Calculated properties

Ba₃MoOSe₄ [Pnma, No. 62]; r²SCAN; formation energy -1.89 eV per atom
Ru₂IrO₇ [C2/c, No. 15]; r²SCAN+rVV10; formation energy -1.05 eV per atom
HgCd3S4 [P-43m]; r²SCAN+rVV10; formation energy -0.64 eV per atom
FeIn2AlO6 [P-6m2]; HSE; formation energy -2.02 eV per atom